First-principles data

We ran PBEsol, with HSE06's band energies on rhombohedral Al$_4$C$_3$ [R$\bar{3}$m, #166] (carriers: electrons) and found that its weighted electron mobility μ(m*$_{DOS}$/m$_e$)^(3/2) is 280 cm²/Vs, its thermopower magnitude at an electron density of 10¹⁸ cm⁻³ from the same model is 470 μV/K and its m*$_{DOS}$ (electrons, HSE06 bands) is 0.97 mₑ.